Simulation summary

r2SCAN shifted to the HSE06 gap predicts that tetragonal Au₄Sn₄Zr₃ (space group I-42m, #121) has a theoretical absorption edge offset above E_g of 0.60 eV, a photon energy at which the direct absorption coefficient reaches 10 μm⁻¹ of 1.49 eV, a direct contribution to the absorption coefficient at 589 nm of 63 per μm and a photovoltaic efficiency limit of a 0.5 μm film from direct optical transitions of 11.4 %.
r2SCAN shifted to the HSE06 gap gives orthorhombic Nd₃O₇Ru (space group Amm2, #38) (remark: 4f levels left out) a theoretical absorption edge offset above E_g of 0.14 eV, a photon energy at which the direct absorption coefficient reaches 10 μm⁻¹ of 3.06 eV, a direct contribution to the absorption coefficient at 589 nm of 0.00 per μm and a photovoltaic efficiency limit of a 0.5 μm film from direct optical transitions of 9.1 %.